First-principles data

Compound & Symmetry & Case & Theory & Remark & Result \\
\hline
As1 Sb1 Te3 & P2_1/m & - & r2SCAN meta-GGA & doubtful & mean electron effective mass 0.11 m_e \\
O6 Si2 Ti1 & C2 & - & DFT (PBEsol) & doubtful & mean electron effective mass 5.58 m_e \\
Na4GaCl5 & C2/m & - & HSE06 hybrid DFT & - & volume 24 Å³/atom \\
cesium technetium oxide (Cs3TcO4) & I-42m & - & MACE-MPA-0+D3(BJ) (machine-learned potential) & without LO-TO splitting & highest zone-center phonon frequency 721 cm-1 \\
IrNiSi4 & R-3m & +0.8% uniaxial strain along [0001] & DFT (PBEsol) & - & theoretical band gap 0.0 eV \\
B1 Bi2 Ni6 & Fm-3m & - & r2SCAN meta-GGA & - & formation energy 0.1 eV/atom \\
Sr4Te3 & R-3m & -0.8% uniaxial strain along [1-100] & HSE12 & - & theoretical band gap 0.0 eV \\
sodium silver hafnium telluride (NaAg3HfTe4) & P-43m & +2.4% uniaxial strain along [001], other dimensions held & r2SCAN meta-GGA & - & hole mass (harmonic mean over directions) 0.530 m_e; energy relative to the unstrained cell 2.332 meV/atom; uniaxial stress, positive in tension 0.959 GPa \\
Sc-Pb compound Sc2Pb & P4/nmm & - & r2SCAN meta-GGA & - & formation energy -0.5 eV/atom \\
IrTeF & P3m1 & - & HSE06+D3 & - & volume 19 Å³/atom \\
Rh-Cu compound Rh3Cu2 & R-3m & - & DFT (PBEsol) & - & theoretical band gap 0.0 eV \\
bismuth(III) oxyiodide & - & nanosheet & SevenNet-0 (machine-learned potential) & - & formation energy -1.1 eV/atom \\
Sr-Ir-Pt-In compound Sr2IrPt3In4 & P-4m2 & at 1.5 GPa & DFT (PBEsol) & - & density of states within about 0.2 eV of the Fermi level 0.497 states/eV per atom \\
Ge1 Mg2 N4 Si1 & I-42m & - & r2SCAN meta-GGA & - & mean electron effective mass 0.30 m_e \\
Ba6 Ge1 O2 Si1 & I-42m & - & r2SCAN meta-GGA & - & volume 31 Å³/atom \\
Cu8SnGe & P422 & -0.5% uniaxial strain along [110] & PET-OMat-S (machine-learned potential) & - & energy relative to the unstrained cell 0.124 meV/atom; uniaxial stress, positive in tension -0.536 GPa \\